Relaxed structures from a DFT study of a neutral Al atom on C's site in H-covered diamond(001)-2×1

They can include metastable forms and reference structures, such as a clean host or a free molecule. Learned potentials proposed many of the starting structures, and made any amorphous part.

A slab (AlC223H32, net moment 1 μB), relaxed in r2SCAN+rVV10 with the first 48 atoms held:
256
Lattice="10.0618 0 0 0 10.0618 0 0 0 25" pbc="T T F"
H 1.184 0 6
H 3.847 0 6
H 6.215 0 6
H 8.878 0 6
H 1.184 2.515 6
H 3.847 2.515 6
H 6.215 2.515 6
H 8.878 2.515 6
H 1.184 5.031 6
H 3.847 5.031 6
H 6.215 5.031 6
H 8.878 5.031 6
H 1.184 7.546 6
H 3.847 7.546 6
H 6.215 7.546 6
H 8.878 7.546 6
C 0.8 0 7.01
C 4.231 0 7.01
C 5.831 0 7.01
C 9.262 0 7.01
C 0.8 2.515 7.01
C 4.231 2.515 7.01
C 5.831 2.515 7.01
C 9.262 2.515 7.01
C 0.8 5.031 7.01
C 4.231 5.031 7.01
C 5.831 5.031 7.01
C 9.262 5.031 7.01
C 0.8 7.546 7.01
C 4.231 7.546 7.01
C 5.831 7.546 7.01
C 9.262 7.546 7.01
C 1.258 1.258 7.785
C 3.773 1.258 7.785
C 6.289 1.258 7.785
C 8.804 1.258 7.785
C 1.258 3.773 7.785
C 3.773 3.773 7.785
C 6.289 3.773 7.785
C 8.804 3.773 7.785
C 1.258 6.289 7.785
C 3.773 6.289 7.785
C 6.289 6.289 7.785
C 8.804 6.289 7.785
C 1.258 8.804 7.785
C 3.773 8.804 7.785
C 6.289 8.804 7.785
C 8.804 8.804 7.785
C 2.515 1.257 8.624
C 7.546 1.257 8.623
C 2.515 3.773 8.624
C 7.546 3.773 8.623
C 2.515 6.289 8.624
C 7.546 6.29 8.623
C 2.515 8.804 8.624
C 7.546 8.804 8.621
C 0 1.257 8.782
C 5.031 1.257 8.782
C 0 3.773 8.782
C 5.031 3.773 8.782
C 0 6.289 8.782
C 5.031 6.289 8.782
C 0.001 8.804 8.782
C 5.03 8.804 8.782
C 2.515 2.515 9.547
C 7.546 2.514 9.544
C 2.515 5.032 9.547
C 7.546 5.032 9.544
C 2.515 7.548 9.548
C 7.546 7.55 9.544
C 2.515 10.061 9.548
C 7.546 10.058 9.544
C 0 2.515 9.633
C 5.031 2.515 9.633
C 0 5.032 9.633
C 5.031 5.032 9.633
C 0 7.548 9.634
C 5.031 7.548 9.634
C 0 10.06 9.634
C 5.031 10.06 9.634
C 1.269 2.515 10.482
C 3.762 2.515 10.482
C 6.302 2.514 10.479
C 8.791 2.514 10.479
C 1.269 5.032 10.482
C 3.762 5.032 10.482
C 6.302 5.033 10.479
C 8.791 5.033 10.479
C 1.27 7.548 10.483
C 3.761 7.548 10.483
C 6.302 7.55 10.479
C 8.79 7.55 10.479
C 1.27 10.061 10.483
C 3.761 10.061 10.483
C 6.302 10.059 10.479
C 8.79 10.059 10.479
C 1.27 1.255 11.371
C 3.761 1.255 11.371
C 6.305 1.251 11.365
C 8.788 1.251 11.365
C 1.269 3.773 11.37
C 3.761 3.773 11.37
C 6.304 3.773 11.367
C 8.789 3.773 11.367
C 1.27 6.291 11.371
C 3.761 6.291 11.371
C 6.305 6.296 11.365
C 8.788 6.296 11.365
C 1.272 8.804 11.377
C 3.759 8.804 11.377
C 6.302 8.804 11.373
C 8.791 8.804 11.373
C 5.041 1.25 12.248
C 10.052 1.249 12.248
C 5.041 6.297 12.248
C 10.052 6.297 12.248
C 2.515 1.258 12.268
C 7.546 1.254 12.262
C 2.515 3.773 12.263
C 5.037 3.773 12.25
C 7.546 3.773 12.264
C 10.056 3.773 12.25
C 2.515 6.288 12.268
C 7.546 6.292 12.262
C 0.002 8.804 12.266
C 2.515 8.804 12.275
C 5.029 8.804 12.266
C 7.546 8.804 12.267
C 2.515 2.517 13.148
C 5.046 2.496 13.131
C 7.546 2.512 13.148
C 10.047 2.496 13.131
C 2.515 5.029 13.148
C 7.546 5.034 13.148
C 5.046 5.051 13.131
C 10.047 5.05 13.131
C 0 0 13.16
C 2.515 0.003 13.161
C 5.031 0 13.16
C 7.546 0 13.152
C 0 7.546 13.16
C 2.515 7.543 13.161
C 5.031 7.546 13.16
C 7.546 7.546 13.152
C 6.301 0 14.046
C 8.792 0 14.046
C 1.235 2.51 14.015
C 3.795 2.51 14.015
C 6.307 2.512 14.042
C 8.786 2.512 14.042
C 1.236 5.036 14.015
C 3.795 5.036 14.015
C 6.307 5.034 14.042
C 8.786 5.034 14.042
C 6.301 7.546 14.046
C 8.792 7.546 14.046
C 1.274 0.003 14.058
C 3.757 0.003 14.058
C 1.274 7.543 14.058
C 3.757 7.543 14.058
C 1.111 3.773 14.822
C 3.92 3.773 14.822
C 6.303 1.259 14.937
C 8.79 1.259 14.937
C 6.328 3.773 14.943
C 8.765 3.773 14.943
C 6.303 6.287 14.937
C 8.79 6.287 14.937
C 6.301 8.804 14.934
C 8.792 8.804 14.934
C 1.265 1.268 14.95
C 3.766 1.268 14.95
C 1.265 6.279 14.95
C 3.766 6.279 14.95
C 1.272 8.804 14.951
C 3.759 8.804 14.951
C 5.034 1.26 15.789
C 10.059 1.26 15.789
C 5.07 3.773 15.771
C 10.023 3.773 15.77
C 5.034 6.287 15.789
C 10.059 6.286 15.789
C 5.033 8.804 15.784
C 10.059 8.804 15.784
C 2.515 1.259 15.922
C 7.546 1.257 15.877
Al 2.515 3.773 15.929
C 7.546 3.773 15.873
C 2.516 6.288 15.922
C 7.546 6.289 15.877
C 2.515 8.804 15.905
C 7.546 8.804 15.871
C 5.039 0 16.637
C 10.054 0 16.637
C 5.035 2.512 16.65
C 10.057 2.512 16.65
C 5.035 5.034 16.65
C 10.058 5.034 16.65
C 5.039 7.546 16.637
C 10.054 7.546 16.637
C 7.546 2.517 16.802
C 7.546 5.03 16.802
C 7.546 7.551 16.795
C 7.546 10.057 16.795
C 2.516 7.559 16.852
C 2.515 10.049 16.852
C 2.515 2.333 17.087
C 2.516 5.213 17.087
C 6.217 2.513 17.624
C 8.876 2.513 17.624
C 6.217 5.034 17.624
C 8.876 5.034 17.624
C 6.221 7.551 17.612
C 8.872 7.551 17.612
C 6.221 10.057 17.612
C 8.872 10.057 17.612
C 1.14 2.485 17.72
C 3.891 2.485 17.72
C 1.14 5.061 17.72
C 3.891 5.061 17.72
C 1.143 7.549 17.651
C 3.888 7.549 17.652
C 1.142 10.059 17.652
C 3.888 10.059 17.652
C 5.898 1.244 18.44
C 9.194 1.244 18.44
C 5.88 3.773 18.446
C 9.213 3.773 18.446
C 5.898 6.302 18.44
C 9.194 6.302 18.44
C 0.778 8.804 18.45
C 4.253 8.804 18.45
C 5.874 8.804 18.428
C 9.218 8.804 18.428
C 0.73 1.229 18.498
C 4.301 1.229 18.498
C 0.766 3.773 18.507
C 4.265 3.773 18.507
C 0.73 6.318 18.498
C 4.301 6.318 18.498
H 6.368 1.239 19.429
H 8.724 1.239 19.429
H 6.342 3.773 19.439
H 8.751 3.773 19.439
H 6.368 6.308 19.429
H 8.724 6.308 19.429
H 6.317 8.804 19.43
H 8.776 8.804 19.43
H 1.144 1.208 19.512
H 3.887 1.207 19.512
H 1.16 3.773 19.529
H 3.871 3.773 19.529
H 1.144 6.339 19.512
H 3.887 6.339 19.512
H 1.197 8.804 19.462
H 3.834 8.804 19.462

A slab (AlC223H32, net moment 1 μB), relaxed in r2SCAN+rVV10 with the first 48 atoms held:
256
Lattice="10.0618 0 0 0 10.0618 0 0 0 25" pbc="T T F"
H 1.184 0 6
H 3.847 0 6
H 6.215 0 6
H 8.878 0 6
H 1.184 2.515 6
H 3.847 2.515 6
H 6.215 2.515 6
H 8.878 2.515 6
H 1.184 5.031 6
H 3.847 5.031 6
H 6.215 5.031 6
H 8.878 5.031 6
H 1.184 7.546 6
H 3.847 7.546 6
H 6.215 7.546 6
H 8.878 7.546 6
C 0.8 0 7.01
C 4.231 0 7.01
C 5.831 0 7.01
C 9.262 0 7.01
C 0.8 2.515 7.01
C 4.231 2.515 7.01
C 5.831 2.515 7.01
C 9.262 2.515 7.01
C 0.8 5.031 7.01
C 4.231 5.031 7.01
C 5.831 5.031 7.01
C 9.262 5.031 7.01
C 0.8 7.546 7.01
C 4.231 7.546 7.01
C 5.831 7.546 7.01
C 9.262 7.546 7.01
C 1.258 1.258 7.785
C 3.773 1.258 7.785
C 6.289 1.258 7.785
C 8.804 1.258 7.785
C 1.258 3.773 7.785
C 3.773 3.773 7.785
C 6.289 3.773 7.785
C 8.804 3.773 7.785
C 1.258 6.289 7.785
C 3.773 6.289 7.785
C 6.289 6.289 7.785
C 8.804 6.289 7.785
C 1.258 8.804 7.785
C 3.773 8.804 7.785
C 6.289 8.804 7.785
C 8.804 8.804 7.785
C 2.516 1.257 8.624
C 7.546 1.257 8.624
C 2.515 3.773 8.624
C 7.546 3.773 8.624
C 2.516 6.289 8.624
C 7.546 6.289 8.624
C 2.516 8.804 8.624
C 7.546 8.804 8.624
C 0 1.257 8.78
C 5.031 1.257 8.783
C 0 3.773 8.781
C 5.031 3.773 8.783
C 0 6.29 8.78
C 5.031 6.289 8.783
C 0 8.804 8.778
C 5.031 8.804 8.782
C 2.515 2.515 9.547
C 7.547 2.515 9.547
C 2.515 5.032 9.547
C 7.547 5.032 9.547
C 2.516 7.548 9.547
C 7.546 7.548 9.547
C 2.516 10.061 9.547
C 7.546 10.061 9.547
C 0 2.515 9.631
C 5.031 2.515 9.635
C 0 5.032 9.631
C 5.031 5.031 9.635
C 0 7.549 9.63
C 5.031 7.547 9.634
C 0 10.059 9.63
C 5.031 10.061 9.634
C 1.267 2.514 10.48
C 3.761 2.515 10.483
C 6.301 2.515 10.483
C 8.795 2.514 10.48
C 1.267 5.033 10.48
C 3.761 5.032 10.483
C 6.301 5.032 10.483
C 8.794 5.033 10.48
C 1.267 7.55 10.478
C 3.762 7.548 10.483
C 6.299 7.548 10.483
C 8.795 7.549 10.479
C 1.267 10.059 10.478
C 3.762 10.061 10.483
C 6.299 10.061 10.483
C 8.795 10.059 10.479
C 1.266 1.251 11.364
C 3.759 1.255 11.372
C 6.303 1.255 11.372
C 8.796 1.251 11.365
C 1.268 3.773 11.367
C 3.759 3.773 11.371
C 6.303 3.773 11.371
C 8.795 3.773 11.367
C 1.266 6.296 11.364
C 3.759 6.291 11.372
C 6.303 6.291 11.372
C 8.796 6.295 11.365
C 1.27 8.804 11.372
C 3.761 8.804 11.376
C 6.301 8.804 11.376
C 8.792 8.804 11.373
C 2.506 1.248 12.254
C 7.555 1.248 12.255
C 0 1.253 12.258
C 5.031 1.257 12.265
C 0 3.773 12.261
C 2.509 3.773 12.259
C 5.031 3.773 12.263
C 7.552 3.773 12.259
C 0 6.293 12.258
C 2.506 6.299 12.254
C 5.031 6.29 12.265
C 7.555 6.299 12.255
C 0 8.804 12.263
C 2.515 8.804 12.268
C 5.031 8.804 12.267
C 7.547 8.804 12.268
C 2.495 2.494 13.125
C 7.567 2.495 13.126
C 2.495 5.052 13.125
C 7.567 5.051 13.126
C 5.031 0 13.165
C 0 2.511 13.154
C 5.03 2.517 13.155
C 0 5.036 13.154
C 5.03 5.03 13.155
C 0 7.548 13.16
C 2.514 7.549 13.153
C 5.031 7.546 13.165
C 7.549 7.549 13.153
C 0 10.06 13.16
C 2.514 10.059 13.153
C 7.549 10.059 13.153
C 1.267 2.509 14.045
C 3.727 2.503 14.029
C 6.333 2.503 14.031
C 8.796 2.509 14.045
C 1.267 5.038 14.045
C 3.727 5.044 14.029
C 6.333 5.044 14.031
C 8.796 5.038 14.045
C 1.272 7.548 14.049
C 8.79 7.548 14.049
C 1.272 10.06 14.049
C 8.79 10.06 14.049
C 3.757 7.548 14.053
C 6.306 7.548 14.053
C 3.757 10.061 14.053
C 6.306 10.06 14.053
C 3.548 3.773 14.804
C 6.52 3.773 14.805
C 1.271 1.254 14.941
C 8.792 1.254 14.941
C 1.248 3.773 14.936
C 8.815 3.773 14.935
C 1.271 6.292 14.941
C 8.792 6.292 14.941
C 1.272 8.804 14.942
C 3.759 8.804 14.947
C 6.303 8.804 14.947
C 8.79 8.804 14.942
C 3.755 1.249 14.952
C 6.308 1.249 14.952
C 3.755 6.297 14.952
C 6.308 6.298 14.952
C 5.032 1.202 15.812
C 0.001 1.255 15.779
C 0 3.773 15.78
Al 5.029 3.773 15.787
C 0.001 6.291 15.779
C 5.032 6.344 15.812
C 0 8.804 15.78
C 5.031 8.804 15.795
C 2.515 1.253 15.895
C 7.548 1.253 15.896
C 2.487 3.773 15.892
C 7.575 3.773 15.895
C 2.515 6.293 15.895
C 7.548 6.294 15.896
C 2.516 8.804 15.893
C 7.547 8.804 15.894
C 0.001 2.513 16.63
C 0.001 5.033 16.63
C 0.001 7.548 16.632
C 5.031 7.578 16.647
C 5.031 10.03 16.647
C 0.001 10.061 16.632
C 5.034 2.321 16.764
C 2.514 2.503 16.831
C 7.549 2.502 16.832
C 2.515 5.043 16.831
C 7.549 5.044 16.832
C 5.034 5.225 16.764
C 2.516 7.55 16.825
C 7.547 7.55 16.825
C 2.516 10.058 16.825
C 7.547 10.058 16.825
C 1.166 2.513 17.623
C 8.898 2.513 17.624
C 1.166 5.034 17.623
C 8.898 5.034 17.624
C 1.168 7.548 17.626
C 8.896 7.548 17.626
C 3.862 7.557 17.648
C 6.201 7.558 17.648
C 1.168 10.061 17.626
C 3.862 10.051 17.648
C 6.201 10.051 17.648
C 8.896 10.061 17.626
C 3.856 2.47 17.696
C 6.208 2.469 17.697
C 3.856 5.076 17.696
C 6.208 5.077 17.697
C 0.811 1.257 18.436
C 9.253 1.257 18.436
C 0.812 3.773 18.432
C 9.252 3.773 18.433
C 0.811 6.29 18.436
C 9.253 6.29 18.436
C 0.811 8.804 18.437
C 9.252 8.804 18.437
C 4.205 1.213 18.522
C 5.859 1.213 18.524
C 4.226 3.773 18.468
C 5.838 3.773 18.469
C 4.205 6.333 18.522
C 5.859 6.334 18.524
C 4.215 8.804 18.452
C 5.848 8.804 18.452
H 1.244 1.259 19.44
H 8.82 1.259 19.441
H 1.245 3.773 19.438
H 8.819 3.773 19.438
H 1.244 6.288 19.44
H 8.82 6.288 19.441
H 1.244 8.804 19.442
H 8.82 8.804 19.442
H 3.774 1.143 19.53
H 6.288 1.141 19.532
H 3.809 3.773 19.48
H 6.254 3.773 19.482
H 3.774 6.403 19.53
H 6.288 6.406 19.532
H 3.789 8.804 19.46
H 6.274 8.804 19.46

A slab (AlC223H32, net moment 1 μB), relaxed in r2SCAN+rVV10 with the first 48 atoms held:
256
Lattice="10.0618 0 0 0 10.0618 0 0 0 25" pbc="T T F"
H 1.184 0 6
H 3.847 0 6
H 6.215 0 6
H 8.878 0 6
H 1.184 2.515 6
H 3.847 2.515 6
H 6.215 2.515 6
H 8.878 2.515 6
H 1.184 5.031 6
H 3.847 5.031 6
H 6.215 5.031 6
H 8.878 5.031 6
H 1.184 7.546 6
H 3.847 7.546 6
H 6.215 7.546 6
H 8.878 7.546 6
C 0.8 0 7.01
C 4.231 0 7.01
C 5.831 0 7.01
C 9.262 0 7.01
C 0.8 2.515 7.01
C 4.231 2.515 7.01
C 5.831 2.515 7.01
C 9.262 2.515 7.01
C 0.8 5.031 7.01
C 4.231 5.031 7.01
C 5.831 5.031 7.01
C 9.262 5.031 7.01
C 0.8 7.546 7.01
C 4.231 7.546 7.01
C 5.831 7.546 7.01
C 9.262 7.546 7.01
C 1.258 1.258 7.785
C 3.773 1.258 7.785
C 6.289 1.258 7.785
C 8.804 1.258 7.785
C 1.258 3.773 7.785
C 3.773 3.773 7.785
C 6.289 3.773 7.785
C 8.804 3.773 7.785
C 1.258 6.289 7.785
C 3.773 6.289 7.785
C 6.289 6.289 7.785
C 8.804 6.289 7.785
C 1.258 8.804 7.785
C 3.773 8.804 7.785
C 6.289 8.804 7.785
C 8.804 8.804 7.785
C 2.515 1.257 8.624
C 7.548 1.256 8.622
C 2.515 3.774 8.624
C 7.548 3.775 8.622
C 2.515 6.29 8.625
C 7.548 6.291 8.622
C 2.515 8.803 8.625
C 7.548 8.802 8.622
C 5.031 1.257 8.783
C 10.06 1.256 8.781
C 5.031 3.774 8.783
C 10.06 3.775 8.781
C 5.03 6.29 8.783
C 10.06 6.291 8.781
C 5.03 8.803 8.783
C 10.06 8.802 8.781
C 2.515 2.515 9.547
C 7.548 2.515 9.544
C 2.514 5.034 9.548
C 7.55 5.039 9.541
C 7.546 7.546 9.549
C 2.514 10.059 9.547
C 7.55 10.054 9.541
C 5.033 2.515 9.633
C 10.058 2.515 9.631
C 5.032 5.034 9.633
C 10.057 5.036 9.63
C 2.514 7.546 9.552
C 5.029 7.546 9.638
C 10.06 7.546 9.636
C 5.032 10.059 9.633
C 10.057 10.057 9.63
C 1.265 2.515 10.479
C 3.762 2.515 10.483
C 6.308 2.515 10.475
C 8.793 2.515 10.485
C 1.262 5.041 10.476
C 3.761 5.033 10.485
C 6.312 5.041 10.47
C 8.792 5.035 10.483
C 1.266 7.546 10.487
C 3.76 7.546 10.49
C 6.299 7.546 10.487
C 8.791 7.546 10.487
C 1.262 10.052 10.476
C 3.761 10.06 10.485
C 6.312 10.052 10.47
C 8.792 10.057 10.483
C 6.32 1.234 11.346
C 6.32 3.797 11.346
C 1.249 1.241 11.353
C 3.764 1.257 11.369
C 8.79 1.253 11.373
C 1.249 3.79 11.353
C 3.765 3.774 11.369
C 8.79 3.778 11.373
C 1.266 6.291 11.378
C 3.758 6.288 11.382
C 6.302 6.291 11.376
C 8.789 6.29 11.379
C 1.266 8.801 11.378
C 3.758 8.804 11.382
C 6.302 8.802 11.376
C 8.789 8.802 11.379
C 5.071 1.246 12.231
C 5.071 3.785 12.231
C 2.497 1.244 12.255
C 7.552 1.252 12.267
C 10.055 1.252 12.267
C 2.497 3.787 12.255
C 7.552 3.779 12.267
C 10.055 3.779 12.267
C 2.51 6.291 12.276
C 5.029 6.289 12.271
C 7.544 6.29 12.273
C 10.058 6.29 12.27
C 2.51 8.802 12.276
C 5.029 8.804 12.271
C 7.544 8.803 12.273
C 10.058 8.802 12.27
C 2.302 2.515 13.012
C 5.203 2.516 13.018
C 7.57 2.516 13.157
C 10.032 2.515 13.164
C 2.506 5.041 13.169
C 5.032 5.034 13.17
C 7.544 5.034 13.16
C 10.055 5.035 13.169
C 2.51 7.546 13.166
C 5.028 7.546 13.169
C 7.543 7.546 13.161
C 10.057 7.546 13.169
C 2.505 10.051 13.169
C 5.032 10.059 13.17
C 7.544 10.059 13.16
C 10.055 10.058 13.169
C 6.336 2.516 14.036
C 1.245 2.515 14.062
Al 3.782 2.516 14.081
C 8.789 2.516 14.057
C 1.264 5.036 14.062
C 6.299 5.034 14.056
C 8.784 5.033 14.057
C 3.749 5.078 14.085
C 1.266 7.546 14.062
C 3.754 7.546 14.066
C 6.299 7.546 14.058
C 8.784 7.546 14.058
C 3.749 10.015 14.084
C 1.264 10.057 14.062
C 6.299 10.059 14.056
C 8.784 10.06 14.057
C 6.294 1.253 14.945
C 8.783 1.255 14.95
C 6.294 3.778 14.945
C 8.783 3.776 14.95
C 1.261 1.245 14.96
C 1.261 3.786 14.96
C 1.263 6.293 14.958
C 3.753 6.321 14.955
C 6.297 6.291 14.951
C 8.784 6.29 14.95
C 1.263 8.8 14.958
C 3.753 8.772 14.955
C 6.297 8.802 14.951
C 8.783 8.803 14.95
C 3.72 1.064 15.088
C 3.721 3.966 15.088
C 5.03 1.228 15.821
C 10.052 1.254 15.794
C 5.03 3.804 15.821
C 10.052 3.777 15.794
C 5.03 6.296 15.8
C 10.052 6.29 15.794
C 5.03 8.797 15.8
C 10.052 8.802 15.794
C 2.496 1.212 15.949
C 7.536 1.256 15.895
C 2.496 3.819 15.949
C 7.536 3.775 15.895
C 2.502 6.298 15.916
C 7.538 6.29 15.896
C 2.502 8.794 15.916
C 7.538 8.803 15.896
C 10.054 2.516 16.645
C 10.049 7.546 16.648
C 5.02 2.516 16.651
C 5.044 5.048 16.674
C 10.051 5.036 16.651
C 5.029 7.546 16.655
C 5.044 10.045 16.674
C 10.051 10.057 16.651
C 2.508 2.516 16.849
C 7.535 2.516 16.82
C 7.539 5.034 16.827
C 2.501 7.546 16.844
C 7.537 7.546 16.824
C 7.539 10.059 16.827
C 2.484 5.054 16.876
C 2.484 10.039 16.876
C 1.155 2.516 17.647
C 6.193 2.516 17.638
C 8.88 2.516 17.63
C 8.878 5.033 17.634
C 6.198 7.547 17.645
C 8.874 7.546 17.633
C 8.878 10.06 17.634
C 3.857 2.516 17.65
C 1.144 5.045 17.665
C 3.859 5.04 17.662
C 6.204 5.042 17.658
C 1.146 7.546 17.653
C 3.86 7.546 17.651
C 1.144 10.048 17.665
C 3.859 10.053 17.662
C 6.204 10.051 17.658
C 9.229 1.258 18.445
C 9.229 3.773 18.445
C 9.22 6.291 18.448
C 9.22 8.801 18.448
C 0.788 1.256 18.459
C 4.219 1.256 18.462
C 5.844 1.257 18.456
C 0.788 3.775 18.459
C 4.219 3.775 18.462
C 5.844 3.774 18.456
C 0.776 6.295 18.467
C 4.221 6.294 18.468
C 5.849 6.296 18.467
C 0.776 8.798 18.467
C 4.221 8.799 18.468
C 5.849 8.797 18.467
H 8.789 1.26 19.447
H 8.789 3.771 19.447
H 8.775 6.292 19.448
H 8.775 8.801 19.448
H 1.21 1.262 19.469
H 3.795 1.261 19.471
H 6.275 1.267 19.462
H 1.21 3.769 19.469
H 3.795 3.77 19.471
H 6.275 3.764 19.462
H 1.198 6.3 19.477
H 3.793 6.302 19.476
H 6.278 6.311 19.474
H 1.198 8.793 19.477
H 3.793 8.791 19.476
H 6.278 8.783 19.474

A slab (AlC223H32, net moment 1 μB), relaxed in r2SCAN+rVV10 with the first 48 atoms held:
256
Lattice="10.0618 0 0 0 10.0618 0 0 0 25" pbc="T T F"
H 1.184 0 6
H 3.847 0 6
H 6.215 0 6
H 8.878 0 6
H 1.184 2.515 6
H 3.847 2.515 6
H 6.215 2.515 6
H 8.878 2.515 6
H 1.184 5.031 6
H 3.847 5.031 6
H 6.215 5.031 6
H 8.878 5.031 6
H 1.184 7.546 6
H 3.847 7.546 6
H 6.215 7.546 6
H 8.878 7.546 6
C 0.8 0 7.01
C 4.231 0 7.01
C 5.831 0 7.01
C 9.262 0 7.01
C 0.8 2.515 7.01
C 4.231 2.515 7.01
C 5.831 2.515 7.01
C 9.262 2.515 7.01
C 0.8 5.031 7.01
C 4.231 5.031 7.01
C 5.831 5.031 7.01
C 9.262 5.031 7.01
C 0.8 7.546 7.01
C 4.231 7.546 7.01
C 5.831 7.546 7.01
C 9.262 7.546 7.01
C 1.258 1.258 7.785
C 3.773 1.258 7.785
C 6.289 1.258 7.785
C 8.804 1.258 7.785
C 1.258 3.773 7.785
C 3.773 3.773 7.785
C 6.289 3.773 7.785
C 8.804 3.773 7.785
C 1.258 6.289 7.785
C 3.773 6.289 7.785
C 6.289 6.289 7.785
C 8.804 6.289 7.785
C 1.258 8.804 7.785
C 3.773 8.804 7.785
C 6.289 8.804 7.785
C 8.804 8.804 7.785
C 2.5 1.24 8.603
C 7.548 1.257 8.63
C 2.519 3.773 8.622
C 7.546 3.773 8.632
C 2.5 6.305 8.603
C 7.548 6.289 8.63
C 2.514 8.804 8.627
C 7.548 8.804 8.629
C 5.052 1.246 8.773
C 0 1.257 8.787
C 0.002 3.773 8.788
C 5.03 3.774 8.787
C 0.001 6.289 8.787
C 5.053 6.301 8.772
C 0.001 8.804 8.786
C 5.038 8.804 8.785
C 2.507 2.474 9.522
C 2.508 5.073 9.522
C 7.55 -0.001 9.556
C 0 2.513 9.643
C 5.042 2.49 9.623
C 7.549 2.515 9.559
C 0 5.033 9.643
C 7.549 5.031 9.559
C 5.042 5.058 9.621
C 0.002 7.547 9.642
C 7.551 7.547 9.556
C 2.515 7.555 9.552
C 5.04 7.553 9.641
C 0.002 10.061 9.642
C 2.515 10.053 9.552
C 5.04 10.055 9.642
C 3.736 2.322 10.369
C 3.738 5.222 10.368
C 1.267 2.504 10.491
C 6.306 2.512 10.503
C 8.796 2.514 10.497
C 1.268 5.041 10.491
C 6.306 5.034 10.503
C 8.797 5.032 10.497
C 1.271 7.549 10.492
C 6.308 7.549 10.496
C 8.797 7.547 10.494
C 3.768 7.578 10.498
C 3.767 10.029 10.498
C 1.271 10.058 10.492
C 6.308 10.059 10.496
C 8.797 10.061 10.494
C 3.763 1.21 11.369
C 1.272 1.253 11.388
C 6.31 1.255 11.391
C 8.797 1.255 11.389
C 1.251 3.772 11.391
Al 3.8 3.774 11.377
C 6.35 3.773 11.414
C 8.802 3.773 11.391
C 1.272 6.292 11.387
C 3.764 6.335 11.368
C 6.31 6.291 11.391
C 8.797 6.29 11.389
C 1.274 8.804 11.388
C 3.768 8.804 11.386
C 6.31 8.804 11.39
C 8.797 8.804 11.388
C 2.516 1.247 12.281
C 0.004 1.253 12.281
C 5.045 1.254 12.281
C 7.556 1.255 12.287
C 7.584 3.773 12.291
C 10.042 3.772 12.286
C 0.004 6.292 12.281
C 2.517 6.298 12.28
C 5.046 6.291 12.281
C 7.557 6.291 12.287
C 0.006 8.803 12.279
C 2.521 8.803 12.283
C 5.041 8.804 12.281
C 7.555 8.804 12.285
C 2.313 3.77 12.433
C 5.22 3.773 12.433
C 5.042 -0.001 13.179
C 0.004 2.509 13.184
C 2.507 2.5 13.194
C 5.085 2.503 13.22
C 7.565 2.509 13.181
C 0.004 5.036 13.183
C 2.509 5.043 13.192
C 5.085 5.042 13.22
C 7.565 5.037 13.181
C 0.007 7.548 13.179
C 2.521 7.547 13.172
C 5.043 7.546 13.179
C 7.556 7.548 13.174
C 0.006 10.059 13.179
C 2.521 10.059 13.173
C 7.556 10.06 13.174
C 3.768 0 14.066
C 1.261 2.497 14.096
C 3.775 2.515 14.079
C 6.335 2.491 14.103
C 8.8 2.51 14.076
C 1.262 5.047 14.095
C 3.775 5.03 14.079
C 8.8 5.035 14.076
C 6.336 5.054 14.103
C 1.278 7.548 14.07
C 3.769 7.545 14.066
C 6.317 7.548 14.073
C 8.799 7.548 14.07
C 1.278 10.058 14.071
C 6.316 10.059 14.073
C 8.799 10.059 14.07
C 1.275 1.247 14.973
C 6.328 1.246 14.98
C 3.771 1.255 14.963
C 8.801 1.252 14.967
C 1.278 3.772 14.97
C 3.771 3.772 14.965
C 6.324 3.773 14.975
C 8.802 3.773 14.964
C 1.275 6.298 14.972
C 3.771 6.29 14.962
C 6.328 6.299 14.98
C 8.802 6.293 14.967
C 1.28 8.803 14.961
C 3.769 8.803 14.958
C 6.315 8.803 14.962
C 8.8 8.803 14.963
C 0.006 1.251 15.81
C 5.045 1.254 15.804
C 0.007 3.772 15.808
C 5.045 3.773 15.805
C 0.006 6.294 15.809
C 5.045 6.291 15.804
C 0.009 8.803 15.803
C 5.041 8.803 15.799
C 7.563 1.249 15.922
C 2.526 1.254 15.911
C 2.526 3.772 15.912
C 7.561 3.773 15.919
C 2.526 6.291 15.911
C 7.563 6.297 15.922
C 2.526 8.803 15.906
C 7.559 8.803 15.913
C 0.009 2.513 16.658
C 5.043 2.514 16.654
C 0.009 5.032 16.658
C 5.043 5.031 16.654
C 0.009 7.549 16.659
C 5.042 7.547 16.654
C 0.009 10.058 16.659
C 5.041 10.059 16.654
C 2.526 2.514 16.837
C 7.561 2.513 16.844
C 2.526 5.031 16.837
C 7.561 5.032 16.844
C 2.527 7.547 16.836
C 7.561 7.549 16.845
C 2.527 10.06 16.836
C 7.561 10.058 16.845
C 1.18 2.514 17.647
C 3.874 2.514 17.645
C 6.21 2.514 17.648
C 1.18 5.031 17.647
C 3.874 5.031 17.645
C 6.21 5.031 17.648
C 1.181 7.547 17.647
C 3.873 7.547 17.645
C 6.21 7.547 17.648
C 1.181 10.06 17.647
C 3.873 10.06 17.645
C 6.21 10.059 17.648
C 8.906 2.513 17.653
C 8.906 5.031 17.652
C 8.906 7.549 17.655
C 8.906 10.058 17.655
C 0.826 1.256 18.458
C 4.229 1.256 18.455
C 5.852 1.256 18.457
C 9.264 1.256 18.462
C 0.825 3.772 18.457
C 4.229 3.772 18.455
C 5.853 3.772 18.457
C 9.264 3.772 18.461
C 0.826 6.289 18.458
C 4.229 6.289 18.455
C 5.852 6.289 18.457
C 9.264 6.289 18.462
C 0.828 8.803 18.46
C 4.228 8.803 18.457
C 5.852 8.803 18.459
C 9.266 8.803 18.466
H 1.258 1.256 19.463
H 3.798 1.256 19.462
H 6.281 1.255 19.465
H 8.837 1.256 19.47
H 1.258 3.772 19.463
H 3.799 3.773 19.462
H 6.281 3.773 19.465
H 8.836 3.773 19.469
H 1.259 6.289 19.463
H 3.798 6.289 19.462
H 6.281 6.29 19.465
H 8.837 6.289 19.47
H 1.262 8.803 19.465
H 3.797 8.803 19.463
H 6.281 8.803 19.466
H 8.839 8.803 19.474
